Computed values

We ran optB88-vdW on a neutral Pt vacancy (site 2 of 3) in Ca2Pt4ZnSn3 [P-4m2] (30-atom cell, from the pure elements) (remark: doubtful: it includes the strain energy of another functional's geometry) and found that its defect formation energy is -0.2 eV.

We ran LDA on a V$_\text{Mg}^{0}$ center (15-fold site) in hexagonal Ca-Mg-Cu compound CaMg$_6$Cu$_6$ [P6/mmm] (39-atom supercell, elemental reference states) (remark: doubtful: it includes the strain energy of another functional's geometry) and found that its defect formation energy is 1.7 eV.

When a V$_\text{Cu}^{0}$ center (site 4 of 5) in orthorhombic Sc-Zr-Cu compound ScZrCu$_{10}$ [Pmmm] (24-atom supercell, elemental reference states) is calculated with r²SCAN, the defect formation energy is 1.2 eV.

When a V$_\text{Si}^{0}$ center in tetragonal Pd$_2$CaSiP [I4mm] (25-atom supercell, elemental reference states) is calculated with TM (remark: doubtful: it includes the strain energy of another functional's geometry), the defect formation energy is 2.1 eV.

We ran SevenNet-l3i5 (machine-learned potential) on a neutral Au-on-Ag antisite (6-fold site) in Ag3AuS2 [C2/c] (24-atom cell, from the pure elements) and found that its defect formation energy is 0.2 eV.

When a V$_\text{Ag}^{0}$ center (next to 6 Ag and 6 Al) in tetragonal Ag-Al compound Ag$_5$Al$_4$ [I4/mmm] (Al-rich limit, 27-atom supercell) is calculated with PBEsol, the defect formation energy is 0.6 eV.

When a V$_\text{Rh}^{0}$ center in monoclinic Rh-Cu-Al compound Rh$_2$CuAl$_8$ [C2/m] (33-atom supercell, elemental reference states) is calculated with r2SCAN+rVV10+SOC, the defect formation energy is 3.8 eV.

We ran r2SCAN+D3(BJ)-ATM on a Mg$_\text{Zn}^{0}$ center (site 2 of 4) in trigonal Mg-Zn-Sn compound Mg$_3$Zn$_8$Sn [P3m1] (36-atom supercell, elemental reference states) and found that its defect formation energy is 0.1 eV.

We ran r2SCAN+rVV10 on a neutral O interstitial in Rh9Co2Zn [P4/mmm] (48-atom cell, from the pure elements) (remark: doubtful: it includes the strain energy of another functional's geometry) and found that its defect formation energy is 0.4 eV.

We ran PBEsol on a H$_\text{i}^{0}$ center in cubic Zr-Ir compound ZrIr$_7$ [Fm$\bar{3}$m] (Ir-rich limit, 32-atom supercell) and found that its defect formation energy is 0.5 eV.

When a V$_\text{In}^{0}$ center in hexagonal yttrium indium oxide Y$_3$InO [P6$_3$/mmc] (30-atom supercell, elemental reference states) is calculated with LDA (remark: doubtful: it includes the strain energy of another functional's geometry), the defect formation energy is 4.2 eV.

When a V$_\text{S}^{0}$ center (site 1 of 3) in rhombohedral Zn$_8$S$_3$Se$_5$ [R3m] (48-atom supercell, elemental reference states) is calculated with optPBE-vdW (remark: doubtful: it includes the strain energy of another functional's geometry), the defect formation energy is 3.5 eV.

When a Nb$_\text{As}^{0}$ center (site 6 of 6) in monoclinic niobium molybdenum arsenide NbMo$_3$As$_6$ [Cm] (30-atom supercell, elemental reference states) is calculated with r2SCAN+D3(BJ)-ATM, the defect formation energy is 2.2 eV.

We ran PBEsol on a Ni$_\text{S}^{0}$ center in tetragonal iron nickel sulfide FeNi$_2$S$_4$ [I4$_1$/amd] (28-atom supercell, elemental reference states) and found that its defect formation energy is 3.3 eV.

When a Zr$_\text{Mg}^{0}$ center in cubic Mg-Zr-Pd-Zn compound MgZrPdZn [F$\bar{4}$3m] (32-atom supercell, elemental reference states) is calculated with LDA (remark: doubtful: it includes the strain energy of another functional's geometry), the defect formation energy is 0.4 eV.

When a neutral Zn-on-Mg antisite (site 2 of 2) in Mg3ZnO4 [C2/c] (32-atom cell, from the pure elements) is calculated with PBEsol, the defect formation energy is 2.8 eV.

We ran MS-B86bl on a V$_\text{Ir}^{0}$ center in orthorhombic Hf-Ir-Ga compound Hf$_5$IrGa$_2$ [Fmmm] (32-atom supercell, elemental reference states) (remark: doubtful: it includes the strain energy of another functional's geometry) and found that its defect formation energy is 3.9 eV.

We ran r2SCAN+rVV10 on a neutral Al-on-In antisite (site 2 of 6) in In3AlNP3 [Cm] (48-atom cell, from the pure elements) (remark: doubtful: it includes the strain energy of another functional's geometry) and found that its defect formation energy is -1.0 eV.

When a N$_\text{i}^{0}$ center in trigonal Y-Pt-Al compound YPt$_2$Al$_3$ [P$\bar{3}$m1] (54-atom supercell, elemental reference states) is calculated with PET-OMat-S (machine-learned potential), the defect formation energy is -1.2 eV.

We ran PBEsol on a neutral Zn vacancy (site 2 of 2) in Cd2HgZn2S5 [Cm] (30-atom cell, from the pure elements) (remark: doubtful) and found that its defect formation energy is 4.0 eV.

When a V$_\text{Sn}^{0}$ center (site 5 of 6) in orthorhombic Si$_7$GeSn$_6$ [Imm2] (28-atom supercell, elemental reference states) is calculated with PET-OMAD-S (machine-learned potential), the defect formation energy is 1.2 eV.

We ran PBEsol on a neutral Al-on-P antisite (site 1 of 5) in In4Al2NP5 [Pm] (24-atom cell, from the pure elements) (remark: doubtful) and found that its defect formation energy is 3.3 eV.

When a neutral Ca vacancy in CaRuCoSi2 [I-4m2] (25-atom cell, from the pure elements) is calculated with SevenNet-0 (machine-learned potential), the defect formation energy is 3.3 eV.

We ran OFR2 on a V$_\text{Zn}^{0}$ center (next to 4 Al and 8 Zn) in monoclinic Zn-Al compound Zn$_7$Al [C2/m] (Al-rich limit, 32-atom supercell) (remark: doubtful: it includes the strain energy of another functional's geometry) and found that its defect formation energy is 0.4 eV.

When a v$_\text{N}^{0}$ center (site 3 of 3) in orthorhombic VNb$_4$C$_2$N$_3$ [Amm2] (50-atom supercell, elemental reference states) is calculated with SevenNet-l3i5 (machine-learned potential), the defect formation energy is 2.1 eV.

When a Si$_\text{Ge}^{0}$ center (site 2 of 5) in orthorhombic Ge$_5$Si$_4$C [Imm2] (50-atom supercell, elemental reference states) is calculated with HSE06 (remark: doubtful: it includes the strain energy of another functional's geometry), the defect formation energy is -0.1 eV.

When a neutral Ga-on-Sc antisite in Sc2CuGa2 [P4/mbm] (30-atom cell, from the pure elements) is calculated with r²SCAN, the defect formation energy is 1.7 eV.

When a C$_\text{i}^{0}$ center in trigonal Mg-Y-Ir-Zn compound Mg$_3$Y$_3$IrZn$_2$ [P31m] (27-atom supercell, elemental reference states) is calculated with PBEsol, the defect formation energy is 0.3 eV.

When a V$_\text{Ti}^{0}$ center (site 2 of 2) in hexagonal Ti$_4$C$_2$AsP [P$\bar{6}$m2] (32-atom supercell, elemental reference states) is calculated with optPBE-vdW (remark: doubtful: it includes the strain energy of another functional's geometry), the defect formation energy is 4.4 eV.

We ran r²SCAN on a V$_\text{Co}^{0}$ center in rhombohedral Ru-Co compound Ru$_5$Co [R32] (Ru-rich limit, 24-atom supercell) (remark: doubtful: it includes the strain energy of another functional's geometry) and found that its defect formation energy is 2.5 eV.

We ran r2SCAN-L on a V$_\text{Sn}^{0}$ center (site 1 of 3) in monoclinic Sn$_3$Pb$_5$SeTe$_7$ [Cm] (48-atom supercell, elemental reference states) (remark: doubtful: it includes the strain energy of another functional's geometry) and found that its defect formation energy is 1.0 eV.

When a V$_\text{Ge}^{0}$ center (site 1 of 6) in rhombohedral tin germanide SnGe$_6$ [R$\bar{3}$m] (Ge-rich limit, 42-atom supercell) is calculated with HSE06 (remark: doubtful: it includes the strain energy of another functional's geometry), the defect formation energy is 1.6 eV.